DFT results

Calculations on SiBr$_{2}$Cl(ads) on Si-terminated TiSi$_{2}$(111), C54 phase with rev-vdW-DF2 yield a closest Si(ads)–Ti(surf) contact of 2.59 Å, a shortest Si(adsorbate)–Si(surface) bond length of 2.87 Å, a length of the Cl–Si bond in the adsorbed state of 2.12 Å and a longest Si-Br bond length in the adsorbate of 2.34 Å.

With rev-vdW-DF2, we obtain for SiH4 adsorbed on bare TiN(111), ending in Ti (coverage 1.08 per nm², reacted: split into SiH2 (on Ti) and 2 × H (on Ti), 2 Si-H bonds opened) (remark: may include a change of the slab's magnetic state) a shortest bond length between an Si atom of the adsorbate and an Ti atom of the surface of 2.45 Å.